First-principles data

AlCuPt2 (space group P4/mmm), silicon-for-aluminum substitution, 12.5% Si doping / optB88-vdW (remark: doubtful: the k-mesh, or the interpolation on it, may be too coarse) / density of states within about 0.4 eV of the Fermi level 0.209 states/eV per atom
HfS2 (space group C2/m) / PET-OMat-S+D3(BJ) (machine-learned potential) / volume 21.8 Å³/atom
Cu2Pd2Ag4Fe (space group Cm) / DFT (r2SCAN) / magnetic moment 0.41 μB/atom
(001)-oriented Bi2In3Ba surface (space group C2/m), 7.9 Å slab / rev-vdW-DF2 / work function 3.09 eV